Calculated properties

At the r2SCAN+rVV10 level, the reaction Si-O + HF → Si-F + H-O of one molecule with one Si-O bond in vitreous CaMgSi₂O₆ (attack on Si with 4 O ligands, at one bond of length 1.62 Å selected for a low TS, leaving O attached to 1 Si and 2 Mg at 110° and 120° relative to the bond) (remark: barely checked against measurements; a learned potential made the glass; other bonds change too; probably about 0.2 eV too low, to judge by coupled cluster on molecules; the search is unsure in glasses with a metal; the highest of 2 saddles; the attacked bond doesn't fully break) shows a TS energy (relative to the isolated molecule and bare glass) of -0.49 eV.

According to harmonic transition-state theory on rev-vdW-DF2, MoOF₄* → MoOF₃* + F* on Mo(110) precovered with 3.6 C₂H₅/nm² (in-plane cell area 1.12 nm²) (remark: this method missed its lab check on clean surfaces' barriers; the barrier may be too high, as the path starts above the reactants' lowest state; may be too fast, as any rise to the separated fragments isn't counted) has a common logarithm of the reaction probability per surface collision from the gas phase at 300 °C, layer blocking not included of 0.0.

According to r2SCAN+rVV10, one N2 molecule in vitreous HfAl₂O₅ (remark: not checked against measurements; a learned potential made the glass; for the intact gas, which may also react with the glass; in some cells counted from a lower form of the glass, or the gas is partly an ion, which semilocal DFT favours, or one of the path's saddles is unconfirmed, so the barrier may be too low, or a lower path may be missing, or the gas reacts beyond the saddle) has a median diffusion barrier over 5 cells (highest point on the lowest-barrier path through the glass, relative to the lowest-energy site) of 3.72 eV and a diffusion barrier including zero-point energy, from the lowest-energy site to the top of the easiest path through the glass (median over 5 cells) of 3.71 eV.

According to r2SCAN+rVV10, the etch reaction BaF2(s) + 2 C2H6(g) → Ba(C2H5)2(g) + 2 HF(g) of solid BaF₂ (Fm-3m) has a ΔE_rxn per atom removed (overall reaction) of 9.87 eV.

At the r2SCAN+rVV10 level, the etch step *GaCl + Cl2(g) → *GaCl-Cl + Cl (on 1 P), where Cl is shared with Ga (Cl2 splitting its Cl-Cl bond; once the site has reacted with 1 Cl2) on GaP(110) (clean surface) (simulation cell of 1.25 nm²) (remark: its k-points omit Γ, so the gap may be too wide) shows a vacuum-aligned HOMO level of the starting slab of -6.19 eV and a slab LUMO energy vs. vacuum before the reaction step of -4.35 eV.

At the PBEsol on rescaled r2SCAN geometries level, interstitial B in Pd2Si (P-62m) (most stable site, B taken from α-rhombohedral B) (remark: not checked against measurements) shows an E_sol (no ZPE) of 0.99 eV.

At the r2SCAN+rVV10 level, an m-HfO₂ (1̄11) slab in vacuum (P21/c, 6 cation layers) (bare, doped with 1 Nb for Hf and 1 N for O per 44 Å² cell, dopants in the middle layers) (remark: not checked against measurements) shows an average change in bond vectors upon doping, cation layer 1 counted inward from the surface, mean over both sides of 0.01 Å, an average change in bond vectors upon doping, cation layer 2 counted inward from the surface, mean over both sides of 0.02 Å and an average change in bond vectors upon doping, cation layer 3 counted inward from the surface, mean over both sides of 0.06 Å.

According to DFT-HSE06, near-interfacial O_i defect in an a-Al₂O₃/a-InGaZn₄O₇ stack (0.1 Å from interface 1 in a-Al₂O₃, bonded to 2 O for q = +2 and to 2 Al + 3 Zn for q = -2) (remark: one site in one model; not converged with the cell's size; its depth differs with its charge; this method missed its lab check) has a (+2/0) charge transition level above the a-InGaZn₄O₇ VBM of 1.08 eV, an E_c − E(+2/0), amorphous InGaZn₄O₇ of 1.39 eV, a (+2/0) charge transition level above the a-Al₂O₃ VBM of 0.94 eV and an E_c − E(+2/0), amorphous Al₂O₃ of 4.49 eV.

At the DFT-PBEsol level, a single Mo adatom on a coherently strained Ag bilayer on a substrate of Pt(111) (remark: the added element's arrangement is assumed) shows a minimum adatom–Ag distance in the ground-state adsorption geometry of 2.74 Å, a vertical distance above the outermost atom of the clean surface, at the minimum-energy site of 2.16 Å, a q_Bader at the most stable adsorption site of 0.43 e, an adatom local spin magnetic moment, magnitude, by Hirshfeld analysis at the energetically most favorable site of 4.31 μ_B and an energy of the hcp hollow relative to the fcc hollow of 0.014 eV.

According to DD-PBE0 on HSE06 geometries, a substitutional Ti impurity at the B site (Ti_B) in boron nitride (BN) (F4̄3m, No. 216) (charge -1, spin 1, about Td symmetry, nucleus: B with 4 N at 1.56 to 1.57 Å, 4.42 Å from the atom with the most spin, mean of 24 alike) has an a_iso(¹¹B) of 0.25 MHz, a ¹¹B anisotropic hyperfine constant b (A∥ = a + 2b) of 0.27 MHz, an e²qQ/h for ¹¹B of -0.09 MHz and a net spin within the atom's Voronoi cell of 0.001 electrons.

At the r2SCAN+rVV10 level, a Cl atom (bonded to B) of intact adsorbed BCl3 on AlN(0001) surface with three F atoms per four surface Al atoms (θ = 1.00 nm⁻²) (remark: the slab has an unscreened polarization field; a bond of the surface opens) shows a Cl-B bond distance of 1.74 Å and a z − z(top heavy atom of the adsorbate-free surface) of 2.6 Å.

At the DFT-HSE06 level, a substitutional Gd impurity at the Ta site (Gd_Ta) in LiNbO3-type lithium tantalate shows a lowest charge state that is stable of -2 e.

According to binary-encounter-Bethe (BEB) theory on G0W0 levels//ωB97X-D3(BJ), gaseous Mo(NtBu)F2 (name: (tert-butylimido)difluoromolybdenum) (remark: not checked against measurements) has a peak value of the total electron ionisation cross-section Q_ion of 20.4 Å² and an electron energy at which the ionization cross section peaks of 83 eV.

At the r2SCAN+rVV10 level, Mg_6 cluster on the clean GaAs(110) surface (most stable flat-lying geometry) (remark: the flat form isn't level) shows a shortest Mg-Mg internuclear distance in the cluster of 2.97 Å, a d_min to surface As of 2.54 Å, a net Bader charge of the cluster of 7.22 e, a net spin magnetisation of the cluster by Hirshfeld partitioning of 0.0 μ_B and a binding energy of the cluster to the surface, relative to the free cluster in the same frozen geometry (positive if bound) of 9.16 eV.

At the r2SCAN+rVV10 level, a rearranged form of bare C54-TiSi₂(001), after adsorbing 11.5 I per nm² (surface area of 1.57 nm² per cell) (remark: a rebuilt layer, which a real surface needn't reach) shows a mean Bader charge of lifted surface Ti bonded to 3 I from the added atoms, before modification of 1.23 e, a mean Bader charge of lifted surface Ti bonded to 3 I from the added atoms, after modification of 1.46 e, a mean intact Ti–Si back-bond length prior to modification for a raised surface Ti atom that binds 3 added I of 2.605 Å and an avg. Ti–Si backbond length, post-modification (intact bonds only, raised surface Ti with 3 added I attached) of 2.571 Å.

According to rev-vdW-DF2, the adsorbed Ta(CH₃)₂(NH)Cl species on the N-terminated (101̄1) facet of ε-phase TaN (remark: some starts fell apart, so it may be short-lived) has a total net Bader charge summed over the adsorbate atoms of -0.74 e, a ΔΦ (after minus before adsorption) at one adsorbate per 1.12 nm² of 0.49 eV and a highest harmonic vibrational frequency of the adsorbate of 3334 cm-1.